According to r2SCAN+rVV10, a vacancy of W beside O on Se's site in free-standing monolayer 2H-WSe2 (remark: a lower bound, as the guest's own compounds aren't counted; not checked against measurements) has a formation energy when neutral (W-rich, with O from O2 gas) of 2.50 eV and a formation energy when neutral (Se-rich, with O from O2 gas) of 1.69 eV.

According to rev-vdW-DF2//r2SCAN+rVV10, the reaction Mo(CO)6 → Mo(CO)5* + CO on SiC (4H polytype, (0001) surface, one OH bound to each top Si) (cell footprint 0.98 nm²) (remark: r2SCAN+rVV10 missed its lab check on barriers; on the hexagonally stacked one of this polytype's two terraces) has an activation barrier (from the adsorbed state) of 1.51 eV and a transition-state energy (relative to the separated reactants) of 1.20 eV.

At the ωB97X-D3(BJ) level, gaseous RuH2(CO) (name: carbonyldihydridoruthenium) shows a Hirshfeld charge on the Ru atom of 0.32 e, a Hirshfeld charge on each H atom of -0.09 e and a Hirshfeld charge on the carbonyl ligand of -0.14 e.

At the HSE06 on r2SCAN geometries level, an O atom (bonded to 1 In, 1 Ga and 1 Zn; 2.92 Å from the defect) at an O vacancy holding one H (charge -1; as H on metal; the missing O was bonded to 1 In, 2 Ga and 1 Zn; nearest metals Ga at 1.8 Å, In at 2.5 Å, Ga at 2.5 Å, Zn at 2.7 Å and Zn at 2.9 Å) in amorphous InGaZnO4 of low density (5.53 g/cm³) (remark: such values missed their lab check; a learned potential made the glass; it may ionize in a larger cell; metals trap two of the electrons, and in HSE06 such forms are almost never as stable as charge +1; includes a lasting rearrangement of the glass) shows a quadrupole coupling C_Q of ¹⁷O of -4.83 MHz.

At the PBEsol on rescaled r2SCAN geometries level, B trapped at a vacancy of Rh in rhodium silicide [Pnma] (remark: not checked against measurements) shows a log10 of the vacancies per host atom needed to trap half of the B (100 °C) of -7.8, a log10 of the vacancies per host atom needed to trap half of the B (400 °C) of -4.6 and a log10 of the vacancies per host atom needed to trap half of the B (800 °C) of -3.2.

According to LDA, polar orthorhombic (Pca21) ZrO2 ((001) film at +2% biaxial strain, uniform polarization reversal through the tetragonal structure) (remark: not checked against measurements) has a switching barrier of 45.2 meV per formula unit and a spontaneous polarization (half the charge switched along c) of 50.2 μC/cm².

According to r2SCAN with half a core hole, an O atom (neighbours Ga at 2.00 Å (which has 5 O), In at 2.09 Å (5 O), In at 2.14 Å (6 O), In at 2.18 Å (5 O)) in amorphous In-Ga oxide (In:Ga = 3:1) (defect-free, quenched sample 1, 1 eV broadening, energy scale calibrated to ZnO's measured peak) (remark: such values missed their lab check; a learned potential made the glass) has an onset of the O K-edge absorption (where the cross-section reaches 0.25 Mb) of 531.65 eV, a centroid of the O K-edge absorption (over 528 to 548 eV) of 538.95 eV, a peak energy of the O K-edge absorption (1st of 3 peaks) of 533.7 eV, a peak energy of the O K-edge absorption (2nd of 3 peaks) of 537.6 eV and a peak energy of the O K-edge absorption (3rd of 3 peaks) of 541.2 eV.

At the r2SCAN level, N_O in amorphous In-Zn oxide (In:Zn = 1:2) (charge -1, as a nitride ion, with N bonded to Zn at 1.93 Å, Zn at 1.96 Å, In at 2.06 Å, In at 2.10 Å) (remark: a learned potential made the glass; in a larger cell the conduction band may take its electrons) shows a highest harmonic wavenumber of the defect's atoms, with the host held of 698 cm-1 and a Bader charge of that N of -1.52 e.

According to collision-limit rate theory on PBE0-D3(BJ)//ωB97X-D3(BJ), the ligand-exchange pathway from In(CH₃)₃ + Al(CH₃)₂Cl to In(CH₃)₂Cl + Al(CH₃)₃ in the gas phase (remark: not checked against measurements; no saddle was found, and the real rate may be far lower) has a log10 of an upper bound on the rate constant in cm³ molecule⁻¹ s⁻¹ (100 °C, high-pressure limit) of -11.3, a log10 of an upper bound on the rate constant in cm³ molecule⁻¹ s⁻¹ (200 °C, high-pressure limit) of -11.1, a log10 of an upper bound on the rate constant in cm³ molecule⁻¹ s⁻¹ (300 °C, high-pressure limit) of -10.9 and a log10 of an upper bound on the rate constant in cm³ molecule⁻¹ s⁻¹ (400 °C, high-pressure limit) of -10.7.

According to transition-state theory on optB88-vdW//r2SCAN+rVV10, the reaction Ru(C6H6)(chd) → Ru(C6H6)* + chd (with further changes of bonds; Ru(C6H6)(chd) = (benzene)(1,3-cyclohexadiene)ruthenium) on amorphous SiO2 with 4.1 OH per nm² (1.45 nm² cell, gas at 10 Pa) (remark: r2SCAN+rVV10 missed its lab check on sticking probabilities; a lower path may exist; an upper limit; one patch of a glass that a learned potential made; other bonds change too; the adsorbed product is no minimum; the products lie above the transition state; the slab has a lower form) has a log10 of the net rate per site in s⁻¹, ignoring competing reactions (150 °C) of -4.8, a log10 of the net rate per site in s⁻¹, ignoring competing reactions (250 °C) of -3.8, a log10 of the net rate per site in s⁻¹, ignoring competing reactions (350 °C) of -3.4 and a log10 of the net rate per site in s⁻¹, ignoring competing reactions (450 °C) of -3.0.

At the rev-vdW-DF2//PBE0-D3(BJ) level, the gas-phase reaction Zr(CH3)2Cp2 → ZrCp2 + C2H6 (remark: not checked against measurements) shows a reaction enthalpy at 298 K of 165.0 kJ/mol.

According to r2SCAN+rVV10, a C atom (bonded to 3 H and C; one of 2 alike) of intact adsorbed AlMe2(OiPr) on Ir(111)-(2×2) with 0.25 ML of O in fcc sites (coverage = 0.98/nm2) (remark: at best metastable, as a reacted form is lower) has a bond length C-H of 1.09 Å, a bond length C-C of 1.52 Å and a height above the adsorbate-free surface's top heavy atom of 2.7 Å.

At the harmonic transition-state theory on rev-vdW-DF2 level, CHNH₂_ad → CNH₂_ad + H_ad on the (010) facet of ScSi terminated by both Sc and Si (axis lengths c < a < b) (remark: this method missed its lab check on barriers; the program warned about an electronic state) shows a log10 of the forward rate constant in s⁻¹ (200 °C) of 4.8, a log10 of the forward rate constant in s⁻¹ (300 °C) of 6.2, a log10 of the forward rate constant in s⁻¹ (400 °C) of 7.2 and a log10 of the backward rate constant in s⁻¹ (300 °C, per site at unit coverages) of 4.9.

According to ωB97M-V//r2SCAN+rVV10, the reaction Cl* + H* → HCl(g) (recombinative desorption) at the two atoms of one dimer (Ge-Cl and Ge-H) on otherwise H-covered Si(001)-2×1 (2.36 nm² cell) (remark: r2SCAN+rVV10 missed its lab check on barriers; no saddle was found) has an activation barrier of 2.30 eV.

According to HSE06 on r2SCAN+rVV10 geometries, monoclinic P21/c Hf₀.₅Zr₀.₅O₂ with 9.38% cation-site Ba doping and 4.69% of O sites vacant for charge compensation (stress-free, Zr₁₅Hf₁₄Ba₃O₆₁ SQS supercell, one configuration) (remark: not checked against measurements; a more distorted form of the stress-free polar phase is lower) has an energy relative to the polar Pca21 phase of -44.2 meV per formula unit.

According to vdW-DF2, SiH₃Cl on clean NiSi(010) (Pnma setting, b the shortest axis) (coverage 0.89 per nm², reacted: split into SiH3 (on Ni and Si) and Cl (on Si), 1 Si-Cl bond opened) (remark: not checked against measurements; the thin slab distorts; the surface is metastable, as it has a lower form; other products may be lower) has a reactive adsorption energy from the gas (negative if exothermic) of -0.62 eV.